We ran PBE on cubic HfO2 in Fm-3m and found that its hole eff. mass (directional harmonic avg.) is 0.735 mₑ.